crystal & symmetry & method & result \\
\hline
NiPaRbSe$_{3}$ & Cmcm & r²SCAN+rVV10 & m*$_{h}$,a 1.1 m₀; hole effective mass along c 9.8 m₀ \\
V2O3(SeO3)2 & P21/c & r²SCAN+rVV10 & valence-band hole effective mass at an angle of 7° to the reciprocal axis c* 2.4 m₀; b-axis hole mass m$_{h}$,b 4.9 m₀; hole band mass in a direction inclined at 7° to [100] 10 m₀ \\
Cd2GeSiP4 & I-4 & r2SCAN & in-plane (ab) hole effective mass 0.56 m₀; hole effective mass along c 0.31 m₀ \\
Bi6SnTe10 & R-3m & r²SCAN+rVV10 & in-plane (ab) hole effective mass 0.40 m₀; hole effective mass along c 1.3 m₀ \\
LaSc3Te6 & P21/m & r²SCAN+rVV10 & effective hole mass 11° away from the [10$\bar{1}$] direction 0.23 m₀; b-axis hole mass m$_{h}$,b 0.87 m₀; effective hole mass 12° away from the [101] direction 1.1 m₀ \\
Br$_{3}$ClZn$_{2}$ & Pmm2 & r²SCAN+rVV10 & m*$_{h}$,a 0.58 m₀; hole effective mass along c 13 m₀; b-axis hole mass m$_{h}$,b 15 m₀ \\
Ba$_{3}$H$_{5}$I & Cmcm & r2SCAN & m*$_{h}$,a 0.63 m₀; hole effective mass along c 1.4 m₀; b-axis hole mass m$_{h}$,b 6.4 m₀ \\
GeN$_{5}$NbTb$_{2}$ & Cmc2$_{1}$ & r2SCAN & hole effective mass along c 0.66 m₀; m*$_{h}$,a 0.83 m₀; b-axis hole mass m$_{h}$,b 1.8 m₀ \\
FeVF6 & R-3 & r²SCAN+U & in-plane (ab) hole effective mass 8.5 m₀; hole effective mass along c 6.6 m₀ \\
Rb3KAs2O5 & Cm & r2SCAN & effective hole mass 16° away from the [10$\bar{1}$] direction 6.5 m₀; effective hole mass 2° away from the [101] direction 8.4 m₀; b-axis hole mass m$_{h}$,b 11 m₀ \\
C$_{9}$H$_{20}$Cl$_{2}$O$_{4}$Ti & P$\bar{1}$ & r²SCAN+rVV10 & effective hole mass 11° away from the [1$\bar{1}$$\bar{1}$] direction 6.9 m₀; hole band mass in a direction inclined at 13° to [100] 17 m₀; effective hole mass 3° away from the [01$\bar{1}$] direction 38 m₀ \\
TbBrCl2 & C2/m & r²SCAN+rVV10 & effective hole mass 4° away from the [101] direction 0.70 m₀; b-axis hole mass m$_{h}$,b 2.7 m₀; effective mass of holes in the [10$\bar{1}$] direction 5.2 m₀ \\
Li$_{2}$O$_{4}$PdRb$_{2}$ & C2/m & r2SCAN & hole band mass in a direction inclined at 17° to [100] 3.1 m₀; valence-band hole effective mass at an angle of 17° to the reciprocal axis c* 8.0 m₀; b-axis hole mass m$_{h}$,b 12 m₀ \\
SrAl2O4 & P6122 & r2SCAN & in-plane (ab) hole effective mass 5.1 m₀; hole effective mass along c 2.4 m₀ \\
Ag$_{3}$Cd$_{2}$O$_{6}$Ru & C2/m & r2SCAN & b-axis hole mass m$_{h}$,b 2.0 m₀; effective hole mass 18° away from the [10$\bar{1}$] direction 2.3 m₀; effective hole mass 10° away from the [101] direction 2.6 m₀ \\
Ba2YInSe5 & Cmc21 & r²SCAN+rVV10 & b-axis hole mass m$_{h}$,b 0.50 m₀; hole effective mass along c 2.2 m₀; m*$_{h}$,a 2.3 m₀ \\
Mn$_{2}$Ni$_{3}$O$_{24}$P$_{6}$Ti & P1 & r²SCAN+U & hole band mass in a direction inclined at 4° to [100] 16 m₀ \\
C$_{2}$Cs$_{2}$ & P$\bar{6}$2m & r2SCAN & in-plane (ab) hole effective mass 5.8 m₀; hole effective mass along c 1.1 m₀ \\
Cs3AgCo2Cl8 & P-3m1 & r²SCAN+U+rVV10 & in-plane (ab) hole effective mass 2.4 m₀ \\
Na2NiSe2 & Cmc21 & r2SCAN & m*$_{h}$,a 2.1 m₀; hole effective mass along c 2.5 m₀; b-axis hole mass m$_{h}$,b 3.4 m₀ \\
C$_{10}$H$_{22}$N$_{2}$O$_{4}$Zn & C2/c & r²SCAN+rVV10 & b-axis hole mass m$_{h}$,b 9.9 m₀; hole band mass in a direction inclined at 2° to [100] 16 m₀ \\
CaNa$_{2}$O$_{4}$Pb & P2/m & r2SCAN & effective hole mass along a direction tilted 18° from the normal to the b–c plane 2.4 m₀; b-axis hole mass m$_{h}$,b 3.0 m₀; hole effective mass at 18° from the c axis 14 m₀ \\
CrF$_{6}$In & C2/m & r²SCAN+U+rVV10 & effective mass of holes in the [10$\bar{1}$] direction 5.8 m₀; effective mass of holes in the [101] direction 9.6 m₀ \\
MgO$_{10}$P$_{2}$Sb$_{2}$ & P1 & r2SCAN & effective hole mass 19° away from the [111] direction 0.90 m₀; effective mass of holes in the [01$\bar{1}$] direction 3.4 m₀; effective hole mass 22° away from the [1$\bar{1}$0] direction 8.0 m₀ \\
BiMg$_{2}$SbSr & P3m1 & r²SCAN+rVV10 & in-plane (ab) hole effective mass 0.43 m₀; hole effective mass along c 0.61 m₀ \\
YCuSnTe3 & Pnma & r²SCAN+rVV10 & b-axis hole mass m$_{h}$,b 0.35 m₀; hole effective mass along c 0.78 m₀; m*$_{h}$,a 1.0 m₀ \\
WMoSe3S & P3m1 & r²SCAN+rVV10 & in-plane (ab) hole effective mass 0.87 m₀; hole effective mass along c 7.2 m₀ \\
Ag(C$_{6}$H$_{6}$N$_{4}$)(PF$_{6}$) & P$\bar{1}$ & r²SCAN+rVV10 & hole band mass in a direction inclined at 5° to [100] 1.2 m₀; effective hole mass along a direction 17 degrees from the crystallographic b axis 2.2 m₀ \\
Al$_{2}$Mg$_{2}$Te$_{5}$ & P$\bar{3}$m1 & r²SCAN+rVV10 & in-plane (ab) hole effective mass 0.92 m₀ \\
C$_{10}$H$_{8}$N$_{2}$O$_{4}$ & P2$_{1}$ & r²SCAN+rVV10 & hole band mass in a direction inclined at 9° to [100] 8.7 m₀; b-axis hole mass m$_{h}$,b 11 m₀; valence-band hole effective mass at an angle of 9° to the reciprocal axis c* 25 m₀ \\
ErLiSe$_{2}$ & R$\bar{3}$m & r2SCAN & in-plane (ab) hole effective mass 1.7 m₀; hole effective mass along c 0.37 m₀ \\
CsK2RhO4 & I-42m & r2SCAN & in-plane (ab) hole effective mass 5.7 m₀ \\